According to r²SCAN+U, MnFeGaO₄ (Imma) has a bulk over shear modulus of 2.70, a longitudinal sound speed of 7.10 km/s, a transverse sound speed of 3.54 km/s, a mean sound speed of 3.97 km/s, a Debye temperature of 532 K and a minimum lattice thermal conductivity of 1.6 W/(m K).
At the r²SCAN level, HfTiB₄ (Immm) shows a calculated band gap with spin-orbit coupling of 0.00 eV.
At the r²SCAN level, BaRh2In9 (P6/mmm) shows a volume of 24.6 Å³ per atom.
At the r²SCAN+U level, CaLaAgFeO₆ (P1) shows a mean Bader basin volume (Ag) of 13.2 Å³, a mean Bader basin volume (Ca) of 11.7 Å³, a mean Bader basin volume (La) of 17.6 Å³, a mean Bader basin volume (Fe) of 6.8 Å³ and a mean Bader basin volume (O) of 12.5 Å³.
According to r²SCAN, NaCm₃SiS₇ (P6₃) has an energy of formation of -1.80 eV per atom.
At the r²SCAN level, Cs₂Tl₃Sb (C2/c) shows a volume of 43.9 Å³ per atom.
According to r²SCAN, MgPt₃(SO₄)₆ (R3) has a bulk modulus of 51 GPa.
According to r²SCAN shifted to the HSE06 gap with spin–orbit coupling, Na5NpO6 (C2/m) has a refractive index at long wavelengths of 1.85, an electronic permittivity of 3.44, a refractive index at 589 nm of 1.91, a birefringence at long wavelengths of 0.007, a birefringence at 589 nm of 0.004 and a Abbe number of 16.
According to r²SCAN, Sr₃Ni₂Sn₃ (C2/m) has a resistivity times mean free path along worst axis of 43.8 ×10⁻¹⁶ Ω m².
At the r²SCAN level, Sr3Al2SnGe (Imm2) shows an elastic constant (C44) of 24.0 GPa, an elastic constant (C55) of 28.8 GPa and an elastic constant (C66) of 33.0 GPa.
According to r²SCAN+rVV10, C₁₄H₁₆Cu₂I₂N₂S (P1̄) has a field gradient Vzz (S) of -21.4 ×10²¹ V/m², a field gradient's asymmetry (S) of 0.67, a quadrupole coupling size (S) of 35.9 MHz and a highest NQR line (S) of 19.3 MHz.
At the r²SCAN+rVV10 level, Rb3NaU3S8 (R-3m) shows a mean Bader basin volume (Rb) of 28.7 Å³, a mean Bader basin volume (Na) of 9.1 Å³, a mean Bader basin volume (U) of 19.9 Å³ and a mean Bader basin volume (S) of 33.7 Å³.